DFT results

Crystal & Symmetry & System & Functional & Remark & Result \\
\hline
MoC & - & (11-20) film, about 7 Å thick, with Ge for the outermost C & DFT-LDA & - & N(E) within ~0.2 eV of E$_F$ 0.608 states/eV per atom \\
HfZrSi2 & P21/m & - & revPBE & - & N(E) within ~0.2 eV of E$_F$ 0.252 states/eV per atom \\
La3ScGe3 & P-6m2 & - & GGA-PBE & doubtful & N(E) within ~0.2 eV of E$_F$ 0.306 states/eV per atom \\
orthorhombic CoB (cobalt monoboride) & Pnma & (100)-oriented surface, 5.2 Å film & GGA-PBE & - & N(E) within ~0.2 eV of E$_F$ 0.825 states/eV per atom \\
hexagonal TaSiC$_2$ (11-20) & P6$_3$mc & 8.1 Å film & GGA-PBE & - & N(E) within ~0.2 eV of E$_F$ 0.223 states/eV per atom \\
Nb2C & Pnma & (100) surface, 16.3 Å film & GGA-PBEsol & - & N(E) within ~0.2 eV of E$_F$ 0.570 states/eV per atom \\
NbMnGe & P-62m & (10-10) surface, 11.0 Å film & GGA-PBE & - & N(E) within ~0.2 eV of E$_F$ 0.674 states/eV per atom; degree of spin polarisation around E$_F$ -7.21 %; largest local spin magnetic moment μ$_{spin}$ 2.927 μB \\
Zr3CN2 & Immm & (010) surface, 9.2 Å film & GGA-PBE & - & N(E) within ~0.2 eV of E$_F$ 0.239 states/eV per atom \\
C40 NbSi2 & P6222 & (0001) surface, 8.8 Å film & GGA-PBE & - & N(E) within ~0.2 eV of E$_F$ 0.790 states/eV per atom \\
LiAl$_3$ & - & thin film exposing the (100) face, about 10 Å thick & GGA-PBE & - & N(E) within ~0.2 eV of E$_F$ 0.397 states/eV per atom \\
Ga & Cmce & (010) surface, 11.5 Å film & GGA-PBEsol & - & N(E) within ~0.2 eV of E$_F$ 0.566 states/eV per atom \\
HfZrTiSe6 & P312 & sheet, 2 layers & PBE+D3(BJ) & doubtful & N(E) within ~0.2 eV of E$_F$ 0.111 states/eV per atom \\
CdO & Fm-3m & (110) surface, 10.0 Å film & GGA-PBEsol & doubtful & N(E) within ~0.2 eV of E$_F$ 0.119 states/eV per atom \\
trigonal CuZnS$_2$ (11-20) & P3m1 & 5.5 Å film & GGA-PBEsol & - & N(E) within ~0.2 eV of E$_F$ 0.771 states/eV per atom \\
orthorhombic ordered NbAs$_{0.5}$P$_{0.5}$ (010) & Imm2 & 8.5 Å film & WC & - & N(E) within ~0.2 eV of E$_F$ 0.728 states/eV per atom \\
orthorhombic TaW$_3$ (010) & Cmmm & 9.0 Å film & rev-vdW-DF2 & - & N(E) within ~0.2 eV of E$_F$ 0.688 states/eV per atom \\
tetragonal Ti$_3$CN$_2$ (001) & I4/mmm & 6.4 Å film & r2SCAN meta-GGA & - & N(E) within ~0.2 eV of E$_F$ 0.313 states/eV per atom \\
cubic CoCu$_3$ & Pm-3m & - & GGA-PBEsol & - & N(E) within ~0.2 eV of E$_F$ 1.015 states/eV per atom; avg. Fermi velocity v$_F$ 2.279 10⁵ m/s; degree of spin polarisation around E$_F$ -69.63 %; Voigt–Reuss–Hill shear modulus 57.25 GPa; polycrystalline Young's modulus (Hill) 155.0 GPa; C11 210.3 GPa \\
trigonal HfSTe & P3m1 & - & vdW-DF-cx & - & N(E) within ~0.2 eV of E$_F$ 0.226 states/eV per atom; avg. Fermi velocity v$_F$ 3.935 10⁵ m/s \\
ordered Ga$_{0.2}$Al$_{0.8}$ & - & thin film exposing the (001) face, about 12 Å thick ({311} on the underlying cubic axes) & GGA-PBEsol & doubtful & N(E) within ~0.2 eV of E$_F$ 0.334 states/eV per atom \\
orthorhombic W$_2$MoGe$_2$Si$_4$ (100) & Fmm2 & 9.2 Å film & r2SCAN meta-GGA & - & N(E) within ~0.2 eV of E$_F$ 0.492 states/eV per atom \\
cubic Sc$_2$PtLi (110) & Fm-3m & 9.3 Å film & GGA-PBE & - & N(E) within ~0.2 eV of E$_F$ 1.044 states/eV per atom \\
β-cobalt (001) & - & 5.2 Å film & GGA-PBEsol & - & N(E) within ~0.2 eV of E$_F$ 1.491 states/eV per atom; degree of spin polarisation around E$_F$ -78.88 %; largest local spin magnetic moment μ$_{spin}$ 1.857 μB \\
tetragonal AlCu & P4/mmm & - & GGA-PBEsol & - & N(E) within ~0.2 eV of E$_F$ 0.361 states/eV per atom \\